First-principles data

* O vacancy plus added SH near the interface between amorphous SiO₂ and the amorphous InGaZnO₄ beneath it, 1.3 Å into the amorphous InGaZnO4 from interface 1: r2SCAN (remark: one site in one model; one charge is only metastable; the glass itself may hold the carrier; the passivant doesn't stay bonded at the defect; includes a wider rearrangement of the stack; an unsure charge correction; the same calculation in HSE06 missed its lab check) transition level above valence band of amorphous InGaZnO4 (+6/+5) -0.33 eV, transition level above valence band of amorphous InGaZnO4 (+5/+4) 2.11 eV
* Ru(chd)(CO)3 adsorbed on Al-terminated RuAl(100) precovered with 16.1 H per nm², 1.61 nm² cell, chd: 1,3-cyclohexadiene: optB88-vdW//rev-vdW-DF2 (remark: the same calculation in rev-vdW-DF2 missed its lab check on clean surfaces) adsorption energy (negative if bound) -2.25 eV, change in adsorption energy from the clean surface (positive if weaker) -0.84 eV
* fluorinated (1̄11) surface of monoclinic HfO₂ with 18.3 F atoms per nm², surface F atom (bonded to 2 Hf; 0.3 Å below the adsorbate-free surface's top heavy atom; one of 2 alike) beside intact adsorbed Hf(NEtMe)4, coverage 0.76 per nm²: HSE06 ΔSCF on r2SCAN+rVV10 geometries (remark: its lab check passed, but had no case like this; the surface is metastable, as it has a lower form; a bond of the surface opens) core-level F 1s binding energy (from the vacuum level of the adsorbate-free surface, calibrated to one measured line) 692.35 eV
* single Cr adatom at an A step (with a square microfacet) of Pt(111): PBEsol (remark: the same calculation in r2SCAN+rVV10 missed its lab check on barriers) hopping barrier on the upper terrace 0.157 eV, hopping barrier along the step's foot 0.735 eV, barrier for descending the step by a hop, from its upper edge 0.463 eV, Ehrlich-Schwoebel barrier by a hop (descent saddle less terrace saddle) 0.288 eV, barrier for descending the step by exchange, from its upper edge 0.212 eV, Ehrlich-Schwoebel barrier by exchange (descent saddle less terrace saddle) 0.038 eV
* indium gallium oxide (amorphous, 1 In per 5 Ga), O atom (bonded to 1 In and 2 Ga; 3.69 Å from the defect) at interstitial H (charge -1; as a hydroxyl; nearest metals Ga at 2.3 Å, Ga at 2.8 Å, Ga at 2.8 Å, Ga at 2.8 Å and Ga at 3.2 Å): LAK on r2SCAN geometries (remark: such values missed their lab check; a learned potential made the glass; the structure isn't a minimum in HSE06; metals trap two of the electrons, and in HSE06 such forms are almost never as stable as charge +1) quadrupole coupling C_Q of ¹⁷O 4.46 MHz
* indium zinc oxide (amorphous, 1 In per 1 Zn), Zn atom (bonded to 5 O; 3.51 Å from the defect) at interstitial H (charge -1; as a hydroxyl; nearest metals Zn at 2.5 Å, Zn at 2.7 Å, In at 2.8 Å, In at 2.8 Å and In at 3.0 Å): r2SCAN (remark: not checked against measurements; a learned potential made the glass; it may ionize in a larger cell; metals trap two of the electrons, and in HSE06 such forms are almost never as stable as charge +1; without the cell's charged background, about 0.2 eV higher per unit of positive charge; with the core hole its sign may differ) initial-state Zn 1s binding-energy shift (relative to its element's mean in the defect-free film) -0.19 eV, initial-state Zn 1s binding-energy shift (relative to the same atom without the defect) -0.11 eV
* the reaction Rh(EtCp)(cod)* → Rh(cyclo[C(CHCH3)CHCHCHCH])(cod)* + H* on Rh(211), cod: 1,5-cyclooctadiene: harmonic transition-state theory on rev-vdW-DF2 (remark: this method missed its lab check on barriers; a bond is so stretched that an adsorbate may be little more than its pieces; an adsorbate's ring lies on the surface, and has nearly left its metal) log10 of the backward rate constant in s⁻¹ (300 °C, per site at unit coverages) -2.2
* wurtzite AlN (space group P63mc), Na on Al's site, charge 0, spin 1, about Cs symmetry, nucleus: Al with 4 N at 1.87 to 1.91 Å, 1.91 Å from the atom with the most spin, mean of 2 alike: HSE06 quadrupole coupling eQVzz/h of ²⁷Al 6.32 MHz, field-gradient asymmetry η 0.12, net spin on the atom (in its Voronoi cell) 0.000 electrons, net s spin on the atom (in its PAW sphere) -0.003 electrons, net p spin on the atom (in its PAW sphere) -0.005 electrons, net d spin on the atom (in its PAW sphere) 0.004 electrons
* amorphous InGaZnO_x (In/Ga/Zn molar ratio 2/1/3), Ga atom (bonded to 4 O; 2.71 Å from the defect) at interstitial H (charge -1; as H on metal; nearest metals In at 1.9 Å, In at 2.5 Å, In at 2.5 Å, Zn at 2.5 Å and Ga at 2.7 Å): LAK on r2SCAN geometries (remark: such values missed their lab check; a learned potential made the glass; usually not the lowest form at this charge) quadrupole coupling C_Q of ⁷¹Ga 17.1 MHz
* α-quartz SiO₂, pair made of an Al dopant on a Si site and interstitial H, net spin 1 μB at charge -1 and 0 μB at charge -2: HISS (remark: one charge is never the lowest (negative U); the pair isn't bound at some charges; this method missed its lab check) transition level above valence band (-1/-2) 6.66 eV, transition level below conduction band (-1/-2) 2.31 eV
* zircon (ZrSiO₄), pair made of an Al dopant on a Si site and an Y dopant on a Zr site, charge -1, spin 1/2, about Cs symmetry, nucleus: Zr with 8 O at 2.11 to 2.28 Å, 2.28 Å from the atom with the most spin: r2SCAN on HSE06 geometries quadrupole coupling eQVzz/h of ⁹¹Zr -14.4 MHz, net spin on the atom (in its Voronoi cell) -0.012 electrons
* the aqueous cleavage of the Si-Si bond of Si(OH)3-SiH2CH3 (a cluster model of carbon-doped silicon) by F⁻, 3 further explicit waters, etchant at 1 mol/L, associative path: PBE0-D3(BJ)/SMD//B3LYP-D4 (remark: this method missed its lab check) Gibbs energy barrier at 25 °C (largest rise from the reactants or any minimum reached first) 78.0 kJ/mol, log10 of the Eyring rate per bond in s⁻¹ (25 °C, 1 mol/L of etchant) -0.9